Calculated properties

We ran r2SCAN+SOC on the (100) surface of LaPtAuAl2 (P4/nmm) (6.6 Å film) (remark: doubtful: it includes the strain energy of another functional's geometry) and found that its surface formation energy is 1.30 J/m². When Sr2CoVO6 (Fm-3m, cubic) is calculated with SG4, the volume is 10.7 Å^3/atom.